First-principles data

We ran GGA-PBEsol on BaPbZrNbO6 in I4/mmm and found that its mass density is 7.467 g/cm^3, its average nearest-neighbor distance is 2.200 Å, its a-axis lattice constant is 5.816 Å, its c-axis lattice parameter is 16.43 Å, its average distance from Nb to its 6 nearest neighbors is 2.017 Å and its average distance from Zr to its 6 nearest neighbors is 2.094 Å.

We ran GGA-PBEsol on monoclinic PdPt₃Ge₄ in Pm, monoclinic and found that its mass density is 12.67 g/cm^3, its average nearest-neighbor distance is 2.487 Å, its a-axis lattice constant is 5.728 Å, its b is 3.673 Å, its c-axis lattice parameter is 6.120 Å and its angle between the a and c axes of the conventional cell is 90.06 °.